2H-MoS2 (P63/mmc) doped on the Mo site to Zr/(Zr + Mo) = 12.5% (2.3×10²¹ cm⁻³), layered bulk crystal, periodic neutral dopants, pristine r2SCAN+rVV10 cell, no SOC
functional: r²SCAN on r²SCAN+rVV10 geometries
remark: the same calculation in HSE06 missed its lab check
hole optical effective mass along c from the rigid bands of the pristine host at equal carrier density: 1.63 m_e
rigid-band basal-plane (⊥ c) hole optical mass of the dopant-free host at the same carrier concentration: 0.929 m_e

InAlP2, P-4m2 phase, with 1.56% of P replaced by Te (3.4 × 10^20 cm^-3), ordered alloy, periodic dopants in charge state q = 0, undoped lattice parameters from r2SCAN, w/o SOC
functional: LAK on r²SCAN geometries
remark: the same calculation in HSE06 missed its lab check
conductivity effective mass along c (pristine host, rigid-band model, same electron density): 0.331 m_e
basal-plane (⊥ c) electron conductivity mass of the pristine host under equivalent rigid-band n-type doping: 0.555 m_e